Calculated properties

transition-state theory on optB88-vdW//r²SCAN+rVV10 predicts that the reaction C2H3O2* + H* → AcOH at a full inhibitor layer of acetic acid (bound by AcOH + OH* → C2H3O2* + H2O; 3.4 per nm²) on amorphous SiO2 with 4.1 OH per nm² (1.45 nm² cell) (remark: r2SCAN+rVV10 missed its lab check on layers' densities and losses; one patch of a glass that a learned potential made; the loss may only thin the layer; the slab has a lower form) has a log₁₀ of the net reaction rate per surface site (s⁻¹) at 150 °C, side reactions ignored of -2.3, a log₁₀ of the net reaction rate per surface site (s⁻¹) at 250 °C, side reactions ignored of 0.7, a log₁₀ of the net reaction rate per surface site (s⁻¹) at 350 °C, side reactions ignored of 2.7 and a log₁₀ of the net reaction rate per surface site (s⁻¹) at 450 °C, side reactions ignored of 4.1. transition-state theory on optB88-vdW//r²SCAN+rVV10 gives the reaction N-H* + MoCl5 → N-MoCl4* + HCl at a full inhibitor layer of 2,2,6,6-tetramethyl-3,5-heptanedione (enol) (bound by Hthd + NH2* → C11H19O2* + NH3; 1.7 per nm²) on NH$_2$/NH-terminated amorphous Si$_3$N$_4$ (4.3 NH$_2$/nm², 4.3 NH/nm²) (at a gas pressure of 10 Pa, in a 1.16 nm² simulation cell) (remark: not checked against measurements; a higher saddle may lie on the way; from a constrained structure, not a true saddle; its edge-sharing tetrahedra may be unusually reactive; its electronic state is in doubt; one patch of a glass that a learned potential made; the by-product is still bonded; the slab has a lower form; with estimated vibrations) a log₁₀ of the net reaction rate per surface site (s⁻¹) at 250 °C, side reactions ignored of -12.0, a log₁₀ of the net reaction rate per surface site (s⁻¹) at 400 °C, side reactions ignored of -9.8 and a log₁₀ of the net reaction rate per surface site (s⁻¹) at 550 °C, side reactions ignored of -8.3.